DFT results

LAK run on trigonal AuCuSn₂ (P3̄m1), -3% strain applied along the [0001] axis finished: near-Fermi-level density of states (DOS, window half-width ≈ 0.2 eV) = 0.280 states/eV per atom, mean Fermi speed = 12.36 10⁵ m/s
r2SCAN meta-GGA run on tetragonal ordered In₀.₇₅Ga₀.₂₅Se (I4̄2m), +1% isotropic strain within the (001) plane finished: calculated VBM–CBM gap = 0.40 eV
GFN1-xTB (tight binding) run on trigonal ordered In₀.₅Ga₀.₅N (P3m1), -1.2% strain applied along the [11̄00] axis finished: average volume per atom = 14.9 A^3/atom
DFT (PBE) run on O3-NaScO₂, +2.4% strain along [0001], no Poisson relaxation finished: wavenumber of the lowest-lying optical phonon at the Brillouin zone centre (negative if imaginary) = 144.5 cm-1
r²SCAN+D3(BJ) run on Au5HCl4 (I4/mmm) (remark: doubtful: the gap is so narrow that the bands may be inverted) finished: effective mass of electrons = 0.50 m₀
DFT (PBE) run on Ga2Al2GeO8 (C2/m), -1% uniaxial strain along [001] finished: calculated VBM–CBM gap = 3.03 eV
PW91 run on rhombohedral ZnAl (R3̄m) (remark: doubtful: it relaxed to a cell whose proportions differ from the given one's by over 8%) finished: calculated VBM–CBM gap = 0.00 eV
r2SCAN meta-GGA run on ReO3-type tungsten trioxide (remark: without LO-TO splitting) finished: highest optical phonon frequency at Γ = 588 cm-1